Task: estimate the LAK + Boltzmann transport with a constant relaxation time result for CsCl-type ScCd (r²SCAN geometry) (remark: the same calculation in r2SCAN missed its lab check on Hall coefficients for a constant mean free path).
Answer: low-field ordinary Hall constant at 295 K (positive if hole-like) 1.52 ×10⁻¹⁰ m³/C

Q: What does PBEsol + Boltzmann transport with a constant relaxation time give for MgIn<sub>3</sub> in Pm-3m (r²SCAN geometry) (remark: the same calculation in r2SCAN missed its lab check on Hall coefficients for a constant mean free path; the mean Hall coefficient's sign depends on the scattering that is assumed)?
A: The low-field ordinary Hall constant at 295 K (positive if hole-like) is -0.132 ×10⁻¹⁰ m³/C.

Task: estimate the RPBE + Boltzmann transport with electron-phonon scattering result for rocksalt NbC in Fm-3m (remark: the same calculation in r2SCAN missed its lab check on Hall coefficients for a constant mean free path).
Answer: low-field ordinary Hall constant at 295 K (positive if hole-like) -0.539 ×10⁻¹⁰ m³/C and 295 K carrier Hall mobility (phonon scattering only) 2.4 cm² V⁻¹ s⁻¹

Task: estimate the LAK + Boltzmann transport with a constant relaxation time result for Mg<sub>2</sub>Ir<sub>5</sub>GeB<sub>2</sub> in P4/mbm (r²SCAN geometry) (remark: the same calculation in r2SCAN missed its lab check on Hall coefficients for a constant mean free path; a component's sign depends on the scattering that is assumed; so anisotropic that a polycrystal's value can lie far from the mean).
Answer: weak-field ordinary Hall coefficient at 295 K with the magnetic field along the a axis 2.86 ×10⁻¹⁰ m³/C, R<sub>H</sub> (ordinary, B → 0, B ∥ c, T = 295 K, negative if electron-like) 7.67 ×10⁻¹⁰ m³/C and orientationally averaged weak-field ordinary Hall coefficient at 295 K 4.46 ×10⁻¹⁰ m³/C

Task: estimate the r2SCAN + Boltzmann transport with a constant mean free path result for Zr2Au2In in P4/mbm (r2SCAN structure) (remark: this method missed its lab check; a component's sign depends on the scattering that is assumed; the bands' parts of the mean Hall coefficient nearly cancel, so unequal scattering could change even its sign; so anisotropic that a polycrystal's value can lie far from the mean).
Answer: weak-field ordinary Hall coefficient at 295 K with the magnetic field along the a axis 2.28 ×10⁻¹⁰ m³/C, R<sub>H</sub> (ordinary, B → 0, B ∥ c, T = 295 K, negative if electron-like) -4.66 ×10⁻¹⁰ m³/C and orientationally averaged weak-field ordinary Hall coefficient at 295 K -0.035 ×10⁻¹⁰ m³/C

Task: estimate the PBEsol + Boltzmann transport with a constant mean free path result for ullmannite (NiSbS) (r²SCAN geometry) (remark: the same calculation in r2SCAN missed its lab check; the mean Hall coefficient's sign depends on the scattering that is assumed; may not be converged).
Answer: low-field ordinary Hall constant at 295 K (positive if hole-like) 4.78 ×10⁻¹⁰ m³/C

Q: What does r2SCAN + Boltzmann transport with electron-phonon scattering give for L12 TaRh<sub>3</sub> in Pm-3m (remark: this method missed its lab check on Hall coefficients for a constant mean free path)?
A: The low-field ordinary Hall constant at 295 K (positive if hole-like) is 3.96 ×10⁻¹⁰ m³/C and the 295 K carrier Hall mobility (phonon scattering only) is 48 cm² V⁻¹ s⁻¹.

Q: What does r2SCAN + Boltzmann transport with a constant relaxation time give for LuNi<sub>2</sub>Ge<sub>2</sub> in I4/mmm (r²SCAN geometry) (remark: this method missed its lab check on Hall coefficients for a constant mean free path; the mean Hall coefficient's sign depends on the scattering that is assumed)?
A: The weak-field ordinary Hall coefficient at 295 K with the magnetic field along the a axis is 1.70 ×10⁻¹⁰ m³/C, the R<sub>H</sub> (ordinary, B → 0, B ∥ c, T = 295 K, negative if electron-like) is -1.18 ×10⁻¹⁰ m³/C and the orientationally averaged weak-field ordinary Hall coefficient at 295 K is 0.736 ×10⁻¹⁰ m³/C.

Q: What does r2SCAN + spin-orbit coupling + Boltzmann transport with a constant mean free path give for LuCd3 in Cmcm (r2SCAN structure, axes c < a < b) (remark: the same calculation in r2SCAN missed its lab check; the mean Hall coefficient's sign depends on the scattering that is assumed)?
A: The weak-field ordinary Hall coefficient at 295 K with the magnetic field along the a axis is -0.827 ×10⁻¹⁰ m³/C, the ordinary Hall coefficient for B ∥ b and ω<sub>cτ</sub> ≪ 1 at 295 K (R<sub>H</sub> < 0 for electrons) is 0.225 ×10⁻¹⁰ m³/C, the R<sub>H</sub> (ordinary, B → 0, B ∥ c, T = 295 K, negative if electron-like) is 1.61 ×10⁻¹⁰ m³/C and the orientationally averaged weak-field ordinary Hall coefficient at 295 K is 0.337 ×10⁻¹⁰ m³/C.

Task: estimate the HSE06 + Boltzmann transport with a constant mean free path result for ZrTi2Ni9 in R-3m (r2SCAN structure) (remark: the same calculation in r2SCAN missed its lab check; the mean Hall coefficient's sign depends on the scattering that is assumed; so anisotropic that a polycrystal's value can lie far from the mean).
Answer: weak-field ordinary Hall coefficient at 295 K with the magnetic field along the a axis -10.6 ×10⁻¹⁰ m³/C, R<sub>H</sub> (ordinary, B → 0, B ∥ c, T = 295 K, negative if electron-like) 15.7 ×10⁻¹⁰ m³/C and orientationally averaged weak-field ordinary Hall coefficient at 295 K -1.85 ×10⁻¹⁰ m³/C

Q: What does r2SCAN + spin-orbit coupling + Boltzmann transport with a constant relaxation time give for YCuAs<sub>2</sub> in P4/nmm (r²SCAN geometry) (remark: the same calculation in r2SCAN missed its lab check on Hall coefficients for a constant mean free path; the mean Hall coefficient's sign depends on the scattering that is assumed; so anisotropic that a polycrystal's value can lie far from the mean; numerically unsure, as it hardly conducts in one direction)?
A: The weak-field ordinary Hall coefficient at 295 K with the magnetic field along the a axis is -9.46 ×10⁻¹⁰ m³/C, the R<sub>H</sub> (ordinary, B → 0, B ∥ c, T = 295 K, negative if electron-like) is 0.554 ×10⁻¹⁰ m³/C and the orientationally averaged weak-field ordinary Hall coefficient at 295 K is -6.12 ×10⁻¹⁰ m³/C.

Q: What does LAK + Boltzmann transport with a constant relaxation time give for BaPdSi in P213 (r2SCAN structure) (remark: the same calculation in r2SCAN missed its lab check on Hall coefficients for a constant mean free path)?
A: The low-field ordinary Hall constant at 295 K (positive if hole-like) is 12.7 ×10⁻¹⁰ m³/C.

Task: estimate the r2SCAN + spin-orbit coupling + Boltzmann transport with a constant mean free path result for Pd2Sb in Cmc21 (r2SCAN structure, axes a < c < b) (remark: the same calculation in r2SCAN missed its lab check; a component's sign depends on the scattering that is assumed).
Answer: weak-field ordinary Hall coefficient at 295 K with the magnetic field along the a axis -11.9 ×10⁻¹⁰ m³/C, ordinary Hall coefficient for B ∥ b and ω<sub>cτ</sub> ≪ 1 at 295 K (R<sub>H</sub> < 0 for electrons) 5.59 ×10⁻¹⁰ m³/C, R<sub>H</sub> (ordinary, B → 0, B ∥ c, T = 295 K, negative if electron-like) 0.910 ×10⁻¹⁰ m³/C and orientationally averaged weak-field ordinary Hall coefficient at 295 K -1.78 ×10⁻¹⁰ m³/C

Task: estimate the PBEsol + Boltzmann transport with a constant mean free path result for Ba<sub>3</sub>Ge<sub>2</sub>N<sub>2</sub> in P2<sub>1</sub>/m (structure optimized with r2SCAN, axes chosen so that c > a > b) (remark: the same calculation in r2SCAN missed its lab check; without dispersion, so weakly bound layers or chains may lie too far apart; a component's sign depends on the scattering that is assumed; so anisotropic that a polycrystal's value can lie far from the mean; numerically unsure, as it hardly conducts in one direction).
Answer: orientationally averaged weak-field ordinary Hall coefficient at 295 K -9.29 ×10⁻¹⁰ m³/C

Task: estimate the HSE06 + Boltzmann transport with a constant mean free path result for Ni<sub>2</sub>Ge in P6<sub>3</sub>/mmc (r²SCAN geometry) (remark: the same calculation in r2SCAN missed its lab check; the lattice has imaginary phonons at 295 K in one or more functionals).
Answer: weak-field ordinary Hall coefficient at 295 K with the magnetic field along the a axis 0.716 ×10⁻¹⁰ m³/C, R<sub>H</sub> (ordinary, B → 0, B ∥ c, T = 295 K, negative if electron-like) 1.08 ×10⁻¹⁰ m³/C and orientationally averaged weak-field ordinary Hall coefficient at 295 K 0.836 ×10⁻¹⁰ m³/C

Task: estimate the RPBE + Boltzmann transport with electron-phonon scattering result for LiIrIn2 in Fm-3m (remark: the same calculation in r2SCAN missed its lab check on Hall coefficients for a constant mean free path).
Answer: low-field ordinary Hall constant at 295 K (positive if hole-like) 1.54 ×10⁻¹⁰ m³/C and 295 K carrier Hall mobility (phonon scattering only) 14 cm² V⁻¹ s⁻¹